DFT results

Q: What does GGA-PBEsol give for wurtzite beryllium sulfide (under biaxial strain of -1.5% in the (11-20) plane)?
A: The calculated E_gap is 3.35 eV.
When unstrained BeS (F-43m) is measured, the band gap is 5.5 eV.